[r²SCAN molecular dynamics] dimerized Si(100) (2×1) with a single Cl chemisorbed on every dimer atom, one impact of a neutral 25 eV Ne atom, incident along the normal, on a line that passes 1.91 Å from Si 1.2 Å below the top and 0.14 Å from Si 2.5 Å below the top, slab at 0 K, at the moment of the greatest force on the projectile (remark: the slab is thin for this impact; one trajectory, not a mean): projectile depth d below the host's uppermost atom (d < 0 above it) = 1.40 angstrom